Simulation summary

Within PBEsol on rescaled r²SCAN geometries, a freestanding 1.11 nm thick membrane with (001) surface orientation, made of NiSi [#62] (atomic layers: 16, termination: Si on Ni (both surfaces), as-cut outer layer spacing: 0.59 Å, adsorbate: H (ordered, top surface), coverage: 5.9 atoms/nm²) (remark: not checked against measurements) is found to have an adsorption energy per H atom (against ½ H2, negative if bound, without zero-point energy) of -0.48 eV.